1. monoclinic ZnMoO4 in P2_1/c: HLE17 computed E_g^dir 4.476 eV [measured: ZnMoO4 (wolframite, P2/c): band gap 3.22 eV]
2. rhombohedral LaAgAl4Ge2(10-10) in R-3m, 6.1 Å film: LDA computed band-gap energy 0.00 eV